Computed values

We ran r2SCAN+rVV10 on rhombohedral MnSnTe2 (R-3m) and found that its net spin moment is 0.0 μB per atom.
We ran r2SCAN on tetragonal Ti2Ge (P4/nmm) and found that its calculated energy gap is 0.0 eV.
When Sc4SiPTe2 (P2/m) is calculated with r2SCAN, the Bader partial charge averaged over Sc sites is 1.62 e, the Bader partial charge averaged over Si sites is -1.97 e, the Bader partial charge averaged over P sites is -1.90 e and the Bader partial charge averaged over Te sites is -1.30 e.
When hexagonal Nb4InB2S (P-6m2) is calculated with r2SCAN, the free-carrier plasma energy without interband screening is 3.33 eV, the lowest principal unscreened plasma frequency is 3.21 eV, the lowest volume plasmon energy E_p is 20.12 eV, the solar energy absorption of an opaque layer is 48 %, the T_vis of a 10 nm film is 24 % and the hyperbolic bandwidth is 0.00 eV.